First-principles data

Q: What does PBE give for InGaAs2 in R-3m (+1.6% (0001) biaxial strain, out-of-plane dimension fixed)?
A: The mean NN distance is 2.778 Å, the min. As–1NN distance is 2.736 Å and the longest As bond length in the first coordination shell is 2.904 Å.

Task: estimate the r²SCAN result for YInAlGaO6 in R3 (+1% (0001) biaxial strain, out-of-plane dimension fixed).
Answer: mean NN distance 1.979 Å, min. In–1NN distance 2.151 Å and longest In bond length in the first coordination shell 2.286 Å

Task: estimate the PBEsol result for B2 ruthenium aluminide in Pm-3m (+2% (111) biaxial strain, out-of-plane dimension fixed).
Answer: mean NN distance 2.577 Å, min. Ru–1NN distance 2.577 Å and longest Ru bond length in the first coordination shell 2.623 Å

Task: estimate the LDA result for Al2PAs in P3m1 (+3% axial strain along [0001] at fixed cross-section).
Answer: mean NN distance 2.410 Å, min. P–1NN distance 2.395 Å and longest P bond length in the first coordination shell 2.399 Å

Q: What does PBEsol give for CdZnO2 in P3m1 (+1.5% (0001) biaxial strain, out-of-plane dimension fixed)?
A: The mean NN distance is 2.049 Å, the min. Zn–1NN distance is 1.955 Å and the longest Zn bond length in the first coordination shell is 2.060 Å.

Q: What does PBE give for a sheet of MoS2 (on the lattice of TaS2)?
A: The mean NN distance is 2.453 Å, the distance between the outermost atomic planes is 2.972 Å and the mean distance between the molybdenum site and the 6 closest atoms is 2.453 Å.

Q: What does PBE give for LiO4I in I41/a (remark: doubtful)?
A: The mean NN distance is 1.843 Å and the lattice parameter c is 16.16 Å.

Task: estimate the PBE result for TiNb2N3 in I4/mmm (+2% axial strain along [110] at fixed cross-section).
Answer: mean NN distance 2.150 Å, min. N–1NN distance 2.114 Å and longest N bond length in the first coordination shell 2.233 Å

Q: What does PBEsol give for Co2NiSn2S2 in C2/m (+2% uniaxial strain along [001], other dimensions held)?
A: The mean NN distance is 2.298 Å, the min. S–1NN distance is 2.152 Å and the longest S bond length in the first coordination shell is 2.154 Å.

Task: estimate the PBEsol result for β-copper gallium oxide (-1.5% (100) biaxial strain, out-of-plane dimension fixed).
Answer: mean NN distance 1.870 Å, min. O–1NN distance 1.847 Å and longest O bond length in the first coordination shell 1.944 Å

Task: estimate the PBE+D3(BJ) result for vanadium diselenide (VSe2) in P-3m1 (+6.75% shear, axes [11-20] and [1-100]).
Answer: mean NN distance 2.445 Å, min. Se–1NN distance 2.445 Å and longest Se bond length in the first coordination shell 2.499 Å

Task: estimate the PBE result for SnSi5C4Ge2 in P3m1 (-1.5% axial strain along [1-100] at fixed cross-section).
Answer: mean NN distance 1.982 Å, min. Sn–1NN distance 2.118 Å and longest Sn bond length in the first coordination shell 2.121 Å

Task: estimate the PBEsol result for HfNb4C2N3 in R3m (+1.6% (0001) biaxial strain, out-of-plane dimension fixed).
Answer: mean NN distance 2.221 Å, min. N–1NN distance 2.194 Å and longest N bond length in the first coordination shell 2.291 Å

Task: estimate the PBEsol result for BaSrZr2O6 in Amm2 (+3% shear, axes [010] and [001]).
Answer: mean NN distance 2.195 Å, min. Zr–1NN distance 2.035 Å and longest Zr bond length in the first coordination shell 2.190 Å

Task: estimate the r²SCAN result for a nanosheet of Bi2InSbS6.
Answer: mean NN distance 2.636 Å, distance between the outermost atomic planes 6.449 Å, a-axis lattice constant 3.927 Å, length of lattice vector b 6.942 Å and first-shell ⟨d⟩ at the S site 2.803 Å

Q: What does r²SCAN give for SrAl2HfO6 in R32 (in the unit cell of BaAl2HfO6)?
A: The mean NN distance is 1.989 Å and the mean distance between the strontium site and the 12 closest atoms is 2.709 Å.